{"compound": "OH- and H-passivated Si(100)-2×1 with one of each per dimer, lined up on opposite sides of the dimer row", "system": "reaction O-H* + O-InMe2* → (O)2InMe* + CH4 (later ligand exchange; following O-H* + InMe3 → O-InMe2* + CH4; the grafted In is bonded to one O and one OH of the surface), slab area 1.18 nm² per cell", "method": "RPBE//r2SCAN+rVV10", "remark": "r2SCAN+rVV10 missed its lab check on barriers", "activation barrier [eV]": 1.14, "reverse barrier (from the adsorbed products) [eV]": 1.39}
{"compound": "the reaction Mo((CH3)3CN)2(N(CH3)2)2* → Mo((CH3)3CN)2(CH3NCH2)(N(CH3)2)* + H* on Mo(110) precovered with 5.7 CH3 per nm²", "system": "1.75 nm² cell", "method": "optB88-vdW//rev-vdW-DF2", "remark": "the same calculation in rev-vdW-DF2 missed its lab check on clean surfaces' barriers; getting through the layer probably has a higher barrier; it binds differently on the clean surface", "energy of the transition state less that on the clean surface, both relative to the gas [eV]": 4.13}
{"compound": "one Ga atom on substrate-free monolayer 1H-WSe2 with a W-centred vacancy including three of its first-shell Se atoms (cut from the top face)", "method": "r2SCAN+rVV10", "remark": "this method missed its lab check", "binding energy (at its deepest site, against the free atom, positive if bound) [eV]": 3.16, "energy relative to the free atom (at the transition state for passing through) [eV]": -2.18, "energy relative to bulk Ga (at its deepest site) [eV]": -0.13, "energy relative to bulk Ga (at the transition state for passing through) [eV]": 0.86, "energy relative to an adatom on the pristine sheet (at its deepest site) [eV]": -2.23, "energy relative to an adatom on the pristine sheet (at the transition state for passing through) [eV]": -1.25}
{"compound": "bilayer of GaSe-type Ga2SSe (S-Ga-Ga-Se from the bottom) on PtSe2 in AbC BccB stacking", "system": "stacking written from the bottom layer up, anion sites capitalized, lattice mismatch fully accommodated by strain", "method": "r2SCAN+rVV10", "remark": "not checked against measurements", "energy relative to AbC AbbA stacking [meV per unit cell]": 0.16, "interlayer spacing between the facing atomic planes [Å]": 3.196, "electrostatic potential step (vacuum above minus below) [mV]": 278.9, "interlayer shear mode of rigid layers [cm-1]": 13.6, "interlayer breathing mode of rigid layers [cm-1]": 26.3, "electron transfer from the lower layer to the upper [×10¹² cm⁻²]": -1.86}